DFT results

At the HSE06 level, N-site Cl in marcasite-type RuN₂ (substituted fraction x = 1/16) shows a density of states within about 0.4 eV of the Fermi level of 0.204 states/eV per atom.